{"compound": "Rh (rhodium)", "system": "(001) facet, 5.7 Å slab", "method": "DFT-PBE", "mean distance to the nearest neighbour [Å]": 2.654, "distance between the film's outermost nuclei [Å]": 3.676, "shortest distance between two atoms [Å]": 2.654}